Simulation summary

monoclinic BrCsF$_4$ [C2/m, no. 12], sulfur on the bromine site (site 2 of 2), on 1 of 4 sublattice sites / rev-vdW-DF2 (remark: doubtful: it includes the strain energy of another functional's geometry) / substitution energy: -0.7 eV
trigonal CHfMoN [P3m1, no. 156], titanium on the hafnium site, on 1 of 9 sublattice sites / MACE-MPA-0 (machine-learned potential) / substitution energy: -0.1 eV
tetragonal LiRh$_2$Si$_2$ [P4/mbm, no. 127], germanium on the silicon site, on 1 of 12 sublattice sites / r2SCAN+SOC (remark: doubtful: it includes the strain energy of another functional's geometry) / substitution energy: 0.7 eV
MgO, zinc on the magnesium site, on 1 of 16 sublattice sites / r2SCAN / substitution energy: 2.9 eV
tetragonal Al$_2$BLaRu$_2$ [P4/mmm, no. 123], platinum on the ruthenium site, on 1 of 8 sublattice sites / PBE (remark: doubtful: it includes the strain energy of another functional's geometry) / substitution energy: -0.2 eV
TaNbVN3 [P3m1], O substituting for N (next to 3 Ta and 3 V), 1 in 12 / LDA / substitution energy: -1.2 eV
tetragonal HfSiTe [P4/nmm, no. 129], iodine on the tellurium site, on 1 of 8 sublattice sites / rev-vdW-DF2 (remark: doubtful: it includes the strain energy of another functional's geometry) / substitution energy: 0.0 eV
pyrite-type PtSb$_2$, cobalt on the platinum site, on 1 of 8 sublattice sites / r2SCAN / substitution energy: 1.6 eV
orthorhombic InN$_3$ScY [Imm2, no. 44], zinc on the indium site, on 1 of 5 sublattice sites / PET-OMat-S (machine-learned potential) / substitution energy: 0.7 eV
orthorhombic GeO$_4$Si [Cmmm, no. 65], aluminum on the silicon site, on 1 of 4 sublattice sites / vdW-DF-cx (remark: doubtful: it includes the strain energy of another functional's geometry) / substitution energy: 0.6 eV
hexagonal N$_4$Nb$_3$Ta [P$\bar{6}$m2, no. 187], carbon on the nitrogen site (next to 6 Nb), on 1 of 16 sublattice sites / PET-OMat-S (machine-learned potential) / substitution energy: 1.4 eV
cubic Hg$_4$SeTe$_3$ [P$\bar{4}$3m, no. 215], antimony on the selenium site, on 1 of 4 sublattice sites / PBEsol (remark: doubtful) / substitution energy: 0.7 eV
GaAl3O6 [Cm], N substituting for O (site 1 of 6), 1 in 18 / LDA (remark: doubtful: it includes the strain energy of another functional's geometry) / substitution energy: 5.0 eV
rhombohedral AlInN$_2$ [R3m, no. 160], zinc on the indium site, on 1 of 7 sublattice sites / PBEsol / substitution energy: 0.8 eV
tetragonal Co$_9$S$_8$ [I4/mmm, no. 139], gallium on the cobalt site (6-fold site), on 1 of 18 sublattice sites / r2SCAN / substitution energy: 1.6 eV
hexagonal AsHgK [P6$_3$/mmc, no. 194], indium on the mercury site, on 1 of 8 sublattice sites / r2SCAN+D3(BJ) / substitution energy: 0.3 eV
rhombohedral CdMgO$_6$SiSn [R3, no. 146], gold on the magnesium site, on 1 of 4 sublattice sites / MACE-MPA-0 (machine-learned potential) / substitution energy: 7.2 eV
LiNbO3-type LiO$_3$Ta, tungsten on the tantalum site, on 1 of 8 sublattice sites / RPBE (remark: doubtful: it includes the strain energy of another functional's geometry) / substitution energy: 3.5 eV
Ta3CN2 [R32], Bi substituting for Ta, 1 in 12 / LDA (remark: doubtful: it includes the strain energy of another functional's geometry) / substitution energy: 6.1 eV
1T-HfSe$_2$ [P$\bar{3}$m1, no. 164], bismuth on the selenium site, on 1 of 18 sublattice sites / LDA (remark: doubtful: it includes the strain energy of another functional's geometry) / substitution energy: 2.6 eV
In3GaP2As2 [P1], Pb substituting for In (site 2 of 3), 1 in 12 / LDA (remark: doubtful: it includes the strain energy of another functional's geometry) / substitution energy: 1.2 eV
Cd5BeS3Se3 [P3m1], Cl substituting for S (site 1 of 3), 1 in 12 / r2SCAN+D3(BJ) (remark: doubtful: it includes the strain energy of another functional's geometry) / substitution energy: 0.9 eV
orthorhombic MoS$_8$VW$_2$ [Pmm2, no. 25], rhenium on the tungsten site (site 1 of 2), on 1 of 4 sublattice sites / PBE+D3(BJ) / substitution energy: 1.0 eV
monoclinic C$_3$Ta$_2$Ti [C2/m, no. 12], nitrogen on the carbon site (next to 6 Ta), biaxially strained by -0.75% in the (11$\bar{2}$0) plane ({110} in cubic notation), substituted fraction 1/12 / PBE / substitution energy: -0.7 eV
Sr4As2O [I4/mmm], Ba substituting for Sr (10-fold site), 1 in 20 / PBEsol (remark: doubtful) / substitution energy: 0.0 eV
tetragonal GaHf$_2$Sb$_3$ [P$\bar{4}$m2, no. 115], zinc on the gallium site, on 1 of 4 sublattice sites / PBEsol / substitution energy: 0.4 eV
WSSe [P-6m2], Nb substituting for W (next to 6 S), 1 in 8 / optB88-vdW (remark: doubtful: it includes the strain energy of another functional's geometry) / substitution energy: -1.0 eV
monoclinic AsIn$_3$Sb$_2$ [Cm, no. 8], selenium on the arsenic site, on 1 of 5 sublattice sites / PET-OMat-S (machine-learned potential) / substitution energy: -0.5 eV
hexagonal MoS$_4$Ta [P$\bar{6}$m2, no. 187], chlorine on the sulfur site (next to 3 Mo), on 1 of 16 sublattice sites / LDA (remark: doubtful: it includes the strain energy of another functional's geometry) / substitution energy: 0.4 eV
rhombohedral F$_2$HLi [R$\bar{3}$m, no. 166], oxygen on the fluorine site, on 1 of 16 sublattice sites / SevenNet-0 (machine-learned potential) / substitution energy: 2.7 eV
hexagonal NTa [P6$_3$/mmc, no. 194], oxygen on the nitrogen site, on 1 of 18 sublattice sites / r2SCAN / substitution energy: -0.6 eV
cubic HfN$_4$Zr$_3$ [Pm$\bar{3}$m, no. 221], oxygen on the nitrogen site (next to 6 Zr), on 1 of 32 sublattice sites / r2SCAN (remark: doubtful) / substitution energy: -1.6 eV